| Crystal | Symmetry | System | Theory | Remark | Result |
|---|---|---|---|---|---|
| Ag substituting for one Ni atom at a depth of 3.3 Å in Ni/Si-terminated NiSi(010) | - | cell edges b₀ < a₀ < c₀ | r²SCAN+rVV10 on rescaled rev-vdW-DF2 geometries | the same calculation in rev-vdW-DF2 missed its lab check on pure metals | E_sub (Ag from Ag(s), Ni to FM Ni(s)) 2.45 eV; segregation energy relative to the equivalent site 5.0 Å below the surface (negative if this site is favored) -0.05 eV |
| tantalum trialuminide | I4/mmm | D0₂₂, [110] uniaxial compression, all other stress components zero | r²SCAN | - | lateral strain in the [001] direction at 0.8% axial compression 0.1 %; lateral strain in the [001] direction at 2% axial compression 0.4 %; lateral strain in the [001] direction at 4% axial compression 0.7 %; lateral strain in the [001] direction at 6% axial compression 1.1 %; lateral strain in the [001] direction at 8% axial compression 1.4 %; lateral strain in the [001] direction at 10% axial compression 1.8 % |